Calculated properties

At the HSEsol level, Ga3AlSb4 (Cc, #9) (remark: doubtful: it includes the strain energy of another functional's geometry) shows a relative energy vs. the Cm ordering with 42% heteroatomic pairs of -0.065 meV/atom.
At the DFT (PBE) level, K2Sr8Si3S5 (Fmm2, #42) (remark: doubtful: the average over energy may be far from the value at the Fermi level itself, and can even change the other way) shows a mean density of states in a window of roughly ±0.4 eV centred on E_F of 0.472 states/eV per atom.
At the DFT (PBEsol) level, Cd3Zn3STe5 (Cm, #8) (-0.5% (001) biaxial strain) shows a harmonic mean of the directional hole effective masses of 0.186 m₀, a strain energy of 0.520 meV/atom and an avg. in-plane stress (+ = tension) of -0.453 GPa.
According to r2SCAN meta-GGA, Ir2Cu (Fm-3m, #225) (pressure: 20 GPa) has a mean density of states in a window of roughly ±0.2 eV centred on E_F of 1.294 states/eV per atom and an avg. Fermi velocity v_F of 3.953 10⁵ m/s.
According to DFT (PBE), Si6GeC5 (P31m, #157) (biaxially strained by +2% in the (0001) plane, cell otherwise fixed) has an electron effective mass of 0.33 m₀.
At the HSEsol level, Sc2GaN3 (I4/mmm, #139) (lattice parameters set to Sc2InN3 values) shows a computed bandgap energy of 1.63 eV.
At the MACE-MPA-0 (machine-learned potential) level, LaLuAl2O6 (P4/mmm, #123) shows a lowest zone-centre optic mode frequency (negative when imaginary) of -107.7 cm-1.
According to PW91, NaIn2 (I4/mmm, #139) has an incompressibility of 25 GPa.